crystal & space group & case & functional & remark & result \\
\hline
Mg2La3In & P4/mmm & (101) surface, 14.8 Å film & optB86b-vdW & - & mean density of states in a window of roughly ±0.2 eV centred on EF 1.196 states/eV per atom \\
Al₅CuPtSr & Imm2, no. 44 & (010) face, 18.2 Å thick layer & DFT (r2SCAN) & - & mean density of states in a window of roughly ±0.2 eV centred on EF 0.285 states/eV per atom \\
AlNiPdTi & F4̄3m, no. 216 & (110) face, 8.5 Å thick layer & DFT (r2SCAN) & - & mean density of states in a window of roughly ±0.2 eV centred on EF 0.678 states/eV per atom \\
CaLa₄Te₅ & I4/mmm, no. 139 & (110) face, 12.7 Å thick layer & hybrid DFT (HSE06) & - & mean density of states in a window of roughly ±0.2 eV centred on EF 0.446 states/eV per atom \\
As₂Cu₂LaSr & P3̄m1, no. 164 & (112̄0) face, 4.2 Å thick layer & hybrid DFT (HSE06) & - & mean density of states in a window of roughly ±0.2 eV centred on EF 0.730 states/eV per atom \\
C₃Nb₃Ti & R3m, no. 160 & (112̄0) face, 4.6 Å thick layer & DFT (r2SCAN) & - & mean density of states in a window of roughly ±0.2 eV centred on EF 0.660 states/eV per atom \\
CoSn & - & (10-10) film, about 10 Å thick & vdW-DF-C09 & - & mean density of states in a window of roughly ±0.2 eV centred on EF 1.129 states/eV per atom \\
Ga₆Mn₅ & Immm, no. 71 & (001) face, 17.7 Å thick layer & DFT (PBEsol) & - & mean density of states in a window of roughly ±0.2 eV centred on EF 0.691 states/eV per atom; spin polarization around the Fermi energy -38.75 %; max. atomic spin moment ms 3.396 μ_B \\
IrMg₂Zn₂ & C2/c, no. 15 & (001) face, 9.9 Å thick layer & r²SCAN-L & - & mean density of states in a window of roughly ±0.2 eV centred on EF 0.341 states/eV per atom \\
CoMoP & Pnma, no. 62 & (100) face, 11.5 Å thick layer & DFT (LDA) & - & mean density of states in a window of roughly ±0.2 eV centred on EF 0.865 states/eV per atom \\
C₂NiSc & P4/nmm, no. 129 & - & DFT (PBEsol) & - & mean density of states in a window of roughly ±0.2 eV centred on EF 0.424 states/eV per atom \\
CaRhZn & Pnma, no. 62 & (010) face, 13.1 Å thick layer & hybrid DFT (HSE06) & - & mean density of states in a window of roughly ±0.2 eV centred on EF 0.328 states/eV per atom \\
CoSi₂Y₂ & C2/m, no. 12 & - & DFT (PBEsol) & - & mean density of states in a window of roughly ±0.2 eV centred on EF 0.836 states/eV per atom; spin polarization around the Fermi energy 3.51 %; max. atomic spin moment ms 0.047 μ_B \\
Co₃GeHf₂ & - & thin (101̄0)-oriented layer, ~9 Å thick, indexed on the ordered crystal's axes, outermost Co replaced by Mn & HISS & - & mean density of states in a window of roughly ±0.2 eV centred on EF 0.235 states/eV per atom; spin polarization around the Fermi energy 2.06 %; max. atomic spin moment ms 4.295 μ_B \\
Sb₃Se₄ & C2/m, no. 12 & 2D slab, 2 ML & rev-vdW-DF2 & - & mean density of states in a window of roughly ±0.2 eV centred on EF 0.363 states/eV per atom \\
Pd₃S₂ & R32, no. 155 & (101̄1) face, 17.5 Å thick layer & DFT (r2SCAN) & - & mean density of states in a window of roughly ±0.2 eV centred on EF 0.397 states/eV per atom \\
In₅Sc₄Ti & P4/mmm, no. 123 & (110) face, 8.8 Å thick layer & HISS & - & mean density of states in a window of roughly ±0.2 eV centred on EF 0.320 states/eV per atom; spin polarization around the Fermi energy -17.50 %; max. atomic spin moment ms 1.493 μ_B \\
stannite copper iron tin sulphide & - & (100) face, 13.5 Å thick layer & DFT (LDA) & not the ground state & mean density of states in a window of roughly ±0.2 eV centred on EF 0.563 states/eV per atom; spin polarization around the Fermi energy -16.40 %; max. atomic spin moment ms 2.917 μ_B \\
TiPt4 & Imma & - & hybrid DFT (HSE06) & - & mean density of states in a window of roughly ±0.2 eV centred on EF 0.520 states/eV per atom \\
AgInSn₂ & P4/mmm, no. 123 & (110) face, 9.3 Å thick layer & optB88-vdW & - & mean density of states in a window of roughly ±0.2 eV centred on EF 0.453 states/eV per atom \\
P₂Pt₅ & C2/c, no. 15 & (001) face, 3.7 Å thick layer & DFT (r2SCAN) & doubtful & mean density of states in a window of roughly ±0.2 eV centred on EF 0.478 states/eV per atom \\
TaMo3 & P4/nmm & - & DFT (r2SCAN) & - & mean density of states in a window of roughly ±0.2 eV centred on EF 0.385 states/eV per atom \\
Co₅Pd₃ & P3m1, no. 156 & - & BEEF-vdW & - & mean density of states in a window of roughly ±0.2 eV centred on EF 0.906 states/eV per atom; spin polarization around the Fermi energy -65.51 %; max. atomic spin moment ms 1.820 μ_B \\
CoNi₅ & Cmmm, no. 65 & (010) face, 10.4 Å thick layer & HSEsol & doubtful: the run may have ended in a false, metastable or unconverged electronic or spin state & mean density of states in a window of roughly ±0.2 eV centred on EF 0.323 states/eV per atom; spin polarization around the Fermi energy -11.24 %; max. atomic spin moment ms 2.133 μ_B \\